Calculations on the (111) facet of CsCl-type InRh in Pm$\bar{3}$m (Rh termination above In) with r2SCAN meta-GGA yield a work function of 4.51 eV. With r2SCAN meta-GGA, we obtain for a random alloy of FePt0.75Pd0.25 in P4/mmm a volume of 13.9 Å³/atom.